Calculated properties

amorphous HfO2 with 6.7 F per nm², surface Hf atom (bonded to 5 O and F; 3.2 Å below the surface's top heavy atom; one of 2 alike) by PBEsol ΔSCF on r2SCAN+rVV10 geometries (remark: its lab check passed, but had no case like this; one small patch, and a learned potential made the glass; the surface is metastable, as it has a lower form; less sure for a transition metal in a compound) → Hf 4f7/2 chemical shift referenced to the substrate's own Hf 4f7/2 line 0.60 eV
dehydrated a-SiO2 (strained, exposed Si sites, 1.4 free OH nm⁻²), Hf atom (bonded to 4 I, and to O of the surface) of intact adsorbed HfI4, θ = 0.69 nm⁻² by PBEsol ΔSCF on r2SCAN+rVV10 geometries (remark: not checked against measurements; one small patch, and a learned potential made the glass; the surface is metastable, as it has a lower form; at best metastable, as a reacted form is lower; less sure for a transition metal in a compound) → Hf 4f7/2 CLS relative to Hf coordinated to 4 I in an isolated HfI4 molecule -0.55 eV
hydroxylated α-Al2O3(1-102) surface with 4.1 terminal and 4.1 bridging OH groups per nm², Hf atom (in Cl3Hf; bonded to 3 Cl, and to 3 O of the surface) of the adsorbed product of the step O-H* + HfCl4 → O-HfCl3* + HCl, θ = 0.82 nm⁻² by PBEsol ΔSCF on r2SCAN+rVV10 geometries (remark: not checked against measurements; the product may have lower forms; less sure for a transition metal in a compound) → Hf 4f7/2 CLS relative to Hf coordinated to 4 Cl in an isolated HfCl4 molecule -1.83 eV